First-principles data

Formula  Symmetry  System  Method  Remark  Result
VMo6  R-3m  (0001) surface, 6.3 Å film  PBEsol  -  surface energy 3.4 J/m²
SiN2  Pa-3  Bi substituting for Si, 1 in 16  r²SCAN+rVV10  -  net spin moment of the cell 1 μB; largest spin moment on one atom 0.149 μB
Nb2V3Al  No. 166  molybdenum at the vanadium position, site fraction 1/12  MGGAC  -  density of states within about 0.4 eV of the Fermi level 0.985 states/eV per atom
TaNbCo3Cu  Amm2  W substituting for Ta, 1 in 6  r²SCAN+SOC  doubtful: it includes the strain energy of another functional's geometry  substitution energy 0.7 eV
Ca2GaGeAs  No. 11  -  PBEsol  -  formation energy -0.7 eV per atom
SrCaAuAg  No. 216  (1 1 0) face, t_film = 5.2 Å  MS0  -  work function 2.4 eV
Ta3WSeTe7  Cm  -  r²SCAN+rVV10  -  calculated band gap 0.0 eV
Li2Ba2SbBi  P-6m2  (11-20) surface, 9.8 Å film  PET-OMat-S (machine-learned potential)  -  surface energy 0.5 J/m²
SrZnF5  C2/c  K substituting for Sr, 1 in 4  r2SCAN  -  lattice constant a 9.378 Å; lattice constant b 6.593 Å; lattice constant c 8.028 Å; mean distance from the doped site to its 7 nearest neighbours 2.587 Å; change in volume per atom 1.367 %
LaCo2  No. 191  lutetium at the lanthanum position, site fraction 1/8  HSE06  -  density of states within about 0.4 eV of the Fermi level 0.451 states/eV per atom; spin polarisation near the Fermi level -26.63 %; net spin moment of the cell 19.55 μB; largest spin moment on one atom 1.835 μB
VPt3Zn2  No. 123  -  r2SCAN  -  density of states within about 0.2 eV of the Fermi level 0.502 states/eV per atom
TiNbSi2As2  No. 99  neutral silicon-site vacancy, 24-atom supercell  rev-vdW-DF2  -  density of states within about 0.4 eV of the Fermi level 0.386 states/eV per atom